{"compound": "InGa5PAs5", "space_group": "Pm", "system": "neutral F interstitial, 24-atom cell, from the pure elements", "method": "PBEsol", "E_form [eV]": -1.79}
{"compound": "monoclinic La2NSeF(1 1 0) surface", "space_group": "C2/m, monoclinic", "system": "11.4-Å-thick slab", "method": "r2SCAN", "surface energy [J/m2]": 0.92}
{"compound": "orthorhombic LuAu3", "space_group": "Pmmn, orthorhombic", "method": "WC", "electronic DOS in a window of about ±0.2 eV centered on the Fermi energy [states/eV per atom]": 0.334}
{"compound": "monoclinic RbHS", "space_group": "P21/m, monoclinic", "method": "PET-MAD-S 1.6+D3(BJ) (machine-learned potential)", "V/N [Å³ per atom]": 25.4}